DFT results

1. TaNbCo4 (F-43m, #216), uniaxial [001] strain of +2%, laterally clamped: PBEsol electronic density of states near the Fermi level (within about 0.2 eV) 1.526 states/eV per atom, spin polarisation in the vicinity of the Fermi level -10.66 %, largest atomic spin magnetic moment 0.248 Bohr magnetons, E_strain 5.666 meV atom⁻¹, uniaxial stress σ (positive in tension) 7.627 GPa
2. NbWMo2Se8 (P-6m2): rVV10 ρ_calc 7.011 g cm⁻³, mean distance to the closest neighbouring atom 2.587 Å, unit cell dimension a 3.392 Å, lattice constant c 26.15 Å, ⟨d_NN⟩ (Se site, 3-fold coordination) 2.587 Å
3. In3GaP2As2 (Amm2), at 2 GPa: GW (G0W0 from PBEsol) calculated minimum direct band gap 0.788 eV
4. Ta3VO10 (Amm2, #38), -0.8% isotropic strain within the (001) plane: r2SCAN average volume per atom 16.1 Å³/atom
5. rhombohedral BiAlO3, at a pressure of 2.5 GPa: r2SCAN+rVV10 calculated bandgap 3.36 eV
6. MgGeNBi (P3m1, #156): PBE (remark: without LO-TO splitting) highest phonon wavenumber at q = 0 (without LO–TO splitting) 581 cm^-1
7. Ru2Co3Ni3 (P-4m2), on the lattice of Fe2Co3Ni3: PBE magnetic moment 0.82 μB per atom
8. Fe2Mn (I4/mmm, #139): LAK (remark: doubtful: it relaxed to a cell whose proportions differ from the given one's by over 8%) magnetic moment 3.15 μB per atom